Relaxed structures from a DFT study of the reaction Rh(CH2CHCH2)(CO)2* → Rh(CH2CHCH2)(CO)* + CO* on Rh(211) precovered with 7.5 NH per nm²

They can include metastable forms and reference structures, such as a clean host or a free molecule. Learned potentials proposed many of the starting structures, and made any amorphous part.

A slab (H8N8Rh72), relaxed in rev-vdW-DF2 with the first 36 atoms held:
88
Lattice="10.4379 0 0 -2.0876 10.227 0 0 0 25" pbc="T T F"
Rh 9.394 0.852 6
Rh 7.307 2.557 6
Rh 5.219 4.261 6
Rh 3.131 5.966 6
Rh 1.044 7.67 6
Rh -1.044 9.375 6
Rh 3.479 0 6.778
Rh 1.392 1.704 6.778
Rh -0.696 3.409 6.778
Rh 7.654 5.114 6.778
Rh 5.567 6.818 6.778
Rh 3.479 8.523 6.778
Rh 5.915 0.852 7.556
Rh 3.827 2.557 7.556
Rh 1.74 4.261 7.556
Rh -0.348 5.966 7.556
Rh 8.002 7.67 7.556
Rh 5.915 9.375 7.556
Rh 0 0 8.334
Rh 8.35 1.704 8.334
Rh 6.263 3.409 8.334
Rh 4.175 5.114 8.334
Rh 2.088 6.818 8.334
Rh 0 8.523 8.334
Rh 2.436 0.852 9.112
Rh 0.348 2.557 9.112
Rh 8.698 4.261 9.112
Rh 6.611 5.966 9.112
Rh 4.523 7.67 9.112
Rh 2.436 9.375 9.112
Rh 6.959 0 9.89
Rh 4.871 1.704 9.89
Rh 2.783 3.409 9.89
Rh 0.696 5.114 9.89
Rh -1.392 6.818 9.89
Rh 6.959 8.523 9.89
Rh 7.309 2.55 10.648
Rh 5.217 4.259 10.621
Rh 3.133 5.959 10.638
Rh 1.044 7.674 10.649
Rh -1.051 9.377 10.649
Rh 9.4 0.861 10.653
Rh 1.386 1.701 11.436
Rh -0.687 3.403 11.409
Rh 7.641 5.101 11.392
Rh 5.543 6.812 11.435
Rh 3.487 8.509 11.399
Rh 1.373 10.22 11.421
Rh 5.877 0.816 12.189
Rh 3.813 2.557 12.199
Rh 1.731 4.234 12.215
Rh -0.345 5.942 12.193
Rh 7.992 7.671 12.17
Rh 5.923 9.392 12.164
Rh 8.302 1.683 13.048
Rh 6.23 3.426 12.974
Rh 4.201 5.086 13.005
Rh 2.104 6.751 12.995
Rh -0.055 8.48 13.023
Rh 8.316 10.221 13.056
Rh 8.623 4.284 13.731
Rh 6.639 5.929 13.703
Rh 4.601 7.596 13.89
Rh 2.467 9.341 13.864
Rh 2.457 0.875 14.157
Rh 0.269 2.632 14.252
Rh 6.952 0.019 14.516
Rh 5.051 1.754 14.501
Rh 8.96 6.801 14.536
Rh 7.036 8.461 14.497
Rh 2.861 3.549 14.569
Rh 0.682 5.278 14.591
N 2.804 7.536 14.637
N 8.783 2.611 14.719
N 0.682 9.242 14.665
N 0.584 0.761 14.754
N 5.364 8.611 15.485
H 0.298 0.338 15.649
N 3.446 1.931 15.571
H 8.357 2.371 15.624
H 2.51 7.226 15.574
H 0.476 8.778 15.564
N 1.21 3.719 15.652
N -0.239 6.382 15.94
H 5.152 8.362 16.459
H 3.325 1.749 16.576
H 1.104 3.559 16.664
H -0.605 5.943 16.801
